First-principles data

Task: estimate the PBEsol result for SnAlCuSe₄ (No. 82) (-2% (001) biaxial strain) (remark: without LO-TO splitting).
Answer: top zone-centre optical mode 358 cm-1

Task: estimate the HSE06 result for Ba4SiGeO8 (Pmn21) (remark: without LO-TO splitting).
Answer: top zone-centre optical mode 918 cm-1

Q: What does r²SCAN give for Pb3Sn2SeTe4 (I4mm) (at 3 GPa) (remark: without LO-TO splitting)?
A: The top zone-centre optical mode is 130 cm-1.

Task: estimate the r²SCAN result for Sc5Co4Ni (P4/mmm) (+0.8% uniaxial strain along [100]) (remark: without LO-TO splitting).
Answer: top zone-centre optical mode 304 cm-1

Q: What does PET-OMat-S (machine-learned potential) give for Zr₃N₂ (No. 166) (at p = 3 GPa) (remark: without LO-TO splitting)?
A: The top zone-centre optical mode is 471 cm-1.

Task: estimate the r²SCAN result for Co₃AsTe₄ (No. 121) (remark: doubtful: the run may have ended in a false, metastable or unconverged electronic or spin state; without LO-TO splitting).
Answer: top zone-centre optical mode 209 cm-1

Task: estimate the PET-OMat-S (machine-learned potential) result for In₃Pd₂ (No. 164) (remark: without LO-TO splitting).
Answer: top zone-centre optical mode 169 cm-1

Q: What does PBEsol give for ordered Hf₀.₅Ti₀.₅Al₃ (No. 187) (remark: without LO-TO splitting)?
A: The top zone-centre optical mode is 352 cm-1.